DFT results

MACE-MPA-0 (machine-learned potential) gives ZrTi4N5 (001) in Immm (t_film = 22.8 Å) a surface formation energy of 2.4 J/m2.
r2SCAN predicts that YNbO4 (010) in Imm2 (t_film = 9.9 Å) has a surface formation energy of 0.8 J/m2.
EAM (force field) gives the (110) surface of CoCu2Ti in P4mm (4.3 Å film) a surface formation energy of 1.6 J/m2.
PBE predicts that the (010) surface of monoclinic NaOH in P21/m (5.1 Å film) (remark: doubtful: it includes the strain energy of another functional's geometry) has a surface formation energy of 0.5 J/m2.
EAM (force field) predicts that the (100) surface of W2Mo in C2/m (14.3 Å film) has a surface formation energy of 2.7 J/m2.
PW91 gives the (100) surface of Si3C in Pmn21 (8.4 Å film) (remark: doubtful: it includes the strain energy of another functional's geometry) a surface formation energy of 1.2 J/m2.
MACE-MPA-0 (machine-learned potential) predicts that MgCdZnO3 (100) in Imm2 (t_film = 5.0 Å) has a surface formation energy of 1.0 J/m2.
LDA gives Hg3Zn2CdS3Se3 (10-10) in P31m (t_film = 12.4 Å) (remark: doubtful: it includes the strain energy of another functional's geometry) a surface formation energy of 0.4 J/m2.
r2SCAN gives Mg2CdZn2Te5 (010) in Imm2 (t_film = 8.9 Å) a surface formation energy of 0.3 J/m2.
PBEsol gives zinc-blende GaBi (110) in F-43m (t_film = 13.4 Å) a surface formation energy of 0.4 J/m2.
rigid-ion Morse (force field) predicts that theta-Al2O3 (100) in C2/m (t_film = 17.4 Å) has a surface formation energy of 1.7 J/m2. When Al2O3 (phase not stated) is measured, the mean surface energy is 0.905 J/m² (polycrystal).
PBE+D3(BJ) predicts that the (010) surface of Al3GaP4 in Cm (5.8 Å film) (remark: doubtful: it includes the strain energy of another functional's geometry) has a surface formation energy of 1.1 J/m2.
PBEsol predicts that CaSO4 (110) in F-43m (t_film = 9.0 Å) has a surface formation energy of 0.4 J/m2.
r2SCAN predicts that MnNi2Ge2 (001) in Cmcm (t_film = 9.6 Å) (remark: doubtful: it includes the strain energy of another functional's geometry) has a surface formation energy of 0.6 J/m2.
AM05 predicts that FePd (10-10) in R-3m (t_film = 6.3 Å) (remark: doubtful: it includes the strain energy of another functional's geometry) has a surface formation energy of 2.1 J/m2.
PBE gives Ca4CTeI2 (010) in C2/m (t_film = 4.2 Å) a surface formation energy of 0.4 J/m2.